Computed values

Rb2Se2 [P-62m] | r²SCAN+rVV10 | electron mass m* in the basal (ab) plane: 2.1 m0 | me* along c: 0.16 m0
IrNa3F6 [P21/c] | DFT-r2SCAN | conduction-band effective mass along b: 5.8 m0 | electron effective mass at 8° from the c axis: 7.4 m0 | electron eff. mass (8° off the (100) normal): 11 m0
TiCuTlSe3 [P21/m] | DFT-r2SCAN | conduction-band effective mass along b: 0.66 m0 | electron effective mass at 7° from the c axis: 3.2 m0 | electron eff. mass (7° off the (100) normal): 6.0 m0
CrSn2V3P6O24 [P1] | r²SCAN+U | effective mass of electrons at an angle of 18° to the crystallographic b axis: 37 m0 | me* at 14° from the ab-plane normal: 42 m0
Sc(TeO3)F [Pnna] | DFT-r2SCAN | me* along c: 0.81 m0 | electron effective mass along a: 1.1 m0 | conduction-band effective mass along b: 14 m0
PaRb2S3 [C2/m] | r²SCAN+rVV10 | me* at 18° from the ab-plane normal: 5.4 m0 | electron effective mass at 18° from the a axis: 7.2 m0 | conduction-band effective mass along b: 12 m0
InSc2CuS4 [Cmcm] | DFT-r2SCAN | electron effective mass along a: 0.38 m0 | conduction-band effective mass along b: 1.2 m0 | me* along c: 1.4 m0
PaCe2Tl2S6 [C2/m] | r²SCAN+rVV10 | effective electron mass at 12° to the [10−1] direction: 3.3 m0 | conduction-band effective mass along b: 5.2 m0 | effective electron mass at 8° to the [101] direction: 12 m0
MoSnIn2O8 [Cmmm] | DFT-r2SCAN | me* along c: 0.41 m0 | electron effective mass along a: 0.69 m0 | conduction-band effective mass along b: 2.5 m0
TaAmEu2O6 [P21/c] | DFT-r2SCAN | conduction-band effective mass along b: 14 m0 | electron effective mass at 11° from the a axis: 15 m0 | me* at 11° from the ab-plane normal: 22 m0
CoCe2RaS5 [I4/mcm] | DFT-r2SCAN | electron mass m* in the basal (ab) plane: 4.2 m0 | me* along c: 2.4 m0
YIn3Se6 [P21/m] | r²SCAN+rVV10 | me* at 18° from the ab-plane normal: 0.16 m0 | electron effective mass perpendicular to that direction: 0.12 m0